{"formula": "Si2N2O(110) covered by Ba4Sb2O(101)", "xc": "r2SCAN+rVV10", "W_sep [J/m²]": 2.31, "d_min (film–substrate) [angstrom]": 1.60, "interface dipole (ID) [eV]": -2.89}